First-principles data

Compound & Symmetry & System & Method & Remark & Result \\
\hline
Fe9Nb2Zr & R-3m & N_i× center, 36-atom simulation cell & GGA-PBEsol & - & density of states within about 0.4 eV of the Fermi level 1.190 states/eV per atom; spin polarisation near the Fermi level -9.93 %; net spin moment of the cell 26.59 μB; largest spin moment on one atom 1.709 μB \\
In2RhS4 & Imma & N_S center (next to 3 In and 1 Rh), sublattice concentration 1/16 & r²SCAN & - & density of states within about 0.4 eV of the Fermi level 0.236 states/eV per atom \\
CdPb2Te3 & Immm & - & GGA-PBEsol & - & density of states within about 0.4 eV of the Fermi level 0.201 states/eV per atom; shear modulus (Hill average) 21.54 GPa; Young's modulus (Hill average) 56.08 GPa; Poisson's ratio (Hill average) 0.302; longitudinal speed of sound in a polycrystal 3.070 km/s; transverse speed of sound in a polycrystal 1.635 km/s \\
TiW2NbSe8 & P-6m2 & neutral Ti-on-W antisite, 36-atom cell & HSE & - & density of states within about 0.4 eV of the Fermi level 0.317 states/eV per atom \\
Pd2Nb & Immm & Zr_Nb center, sublattice concentration 1/9 & r2SCAN+rVV10 & - & density of states within about 0.4 eV of the Fermi level 0.607 states/eV per atom \\
Zn2AgHf2 & P4/mbm & N_i× center, 30-atom simulation cell & r²SCAN & - & density of states within about 0.4 eV of the Fermi level 0.502 states/eV per atom \\
ZnPtRhSc & F-43m & - & GGA-PBEsol & doubtful & density of states within about 0.4 eV of the Fermi level 0.377 states/eV per atom \\
MgCu2O3 & Pmmn & Na substituting for Mg, 1 in 8 & r²SCAN & doubtful: the cells may be in different spin or electronic states, so their differences needn't come from the stated change & density of states within about 0.4 eV of the Fermi level 0.309 states/eV per atom \\
hexagonal WC & P-6m2 & Pb substituting for W, 1 in 18 & r²SCAN & - & density of states within about 0.4 eV of the Fermi level 0.185 states/eV per atom \\
MnZr3Sc3Sb2 & P-62m & - & r2SCAN+rVV10 & - & density of states within about 0.4 eV of the Fermi level 0.840 states/eV per atom; spin polarisation near the Fermi level 33.96 %; largest spin moment on one atom 3.030 μB \\
NiZrTiSi3 & Pm & - & HSE & - & density of states within about 0.4 eV of the Fermi level 0.400 states/eV per atom \\
SrZnGa2Sn & Imm2 & - & GGA-PBEsol & - & density of states within about 0.4 eV of the Fermi level 0.236 states/eV per atom \\
Cu3Pt2 & P42/m & V_Cu× center (next to 6 Cu and 6 Pt), 40-atom simulation cell & optB88-vdW & - & density of states within about 0.4 eV of the Fermi level 0.649 states/eV per atom \\
NiHf5 & P2/m & - & MVS & - & density of states within about 0.4 eV of the Fermi level 0.968 states/eV per atom \\
AgLaMg & P-62m & Pd_Ag center (6-fold site), sublattice concentration 1/9 & r²SCAN & - & density of states within about 0.4 eV of the Fermi level 0.903 states/eV per atom \\
Al3CuPt4Sr2 & P-4m2 & - & rev-vdW-DF2 & - & density of states within about 0.4 eV of the Fermi level 0.451 states/eV per atom \\